Simulation summary

crystal & space group & theory & result \\
\hline
GaNbP2O12S & Cc & r²SCAN & Kurtz–Perry effective second-harmonic generation coefficient d_KP 2.49 pm/V; max. d_SHG (all polarizations parallel) 3.51 pm/V; nonlinear optical Miller delta δ_M 0.284 pm/V \\
Zn3CaO4 & Cm & r²SCAN & Kurtz–Perry effective second-harmonic generation coefficient d_KP 4.23 pm/V; max. d_SHG (all polarizations parallel) 8.25 pm/V; nonlinear optical Miller delta δ_M 0.155 pm/V \\
Bi2OS2 & Cmc21 & r²SCAN & Kurtz–Perry effective second-harmonic generation coefficient d_KP 24.6 pm/V; max. d_SHG (all polarizations parallel) 57.0 pm/V; nonlinear optical Miller delta δ_M 0.034 pm/V \\
WTaCa2N5 & Cmc21 & r²SCAN & Kurtz–Perry effective second-harmonic generation coefficient d_KP 11.9 pm/V; max. d_SHG (all polarizations parallel) 19.9 pm/V; nonlinear optical Miller delta δ_M 0.056 pm/V \\
AgBiSe2O8 & I-4 & r²SCAN & Kurtz–Perry effective second-harmonic generation coefficient d_KP 5.15 pm/V; max. d_SHG (all polarizations parallel) 7.03 pm/V; nonlinear optical Miller delta δ_M 0.110 pm/V \\
SnSe2 & I-42d & r²SCAN & Kurtz–Perry effective second-harmonic generation coefficient d_KP 60.9 pm/V; max. d_SHG (all polarizations parallel) 83.1 pm/V; nonlinear optical Miller delta δ_M 0.286 pm/V \\
ZnLi2GeS4 & Pc & r²SCAN & Kurtz–Perry effective second-harmonic generation coefficient d_KP 5.76 pm/V; max. d_SHG (all polarizations parallel) 11.5 pm/V; nonlinear optical Miller delta δ_M 0.126 pm/V \\
Hf3SiO8 & P-43m & r²SCAN & Kurtz–Perry effective second-harmonic generation coefficient d_KP 2.30 pm/V; max. d_SHG (all polarizations parallel) 3.14 pm/V; refr. index 2.10; nonlinear optical Miller delta δ_M 0.058 pm/V \\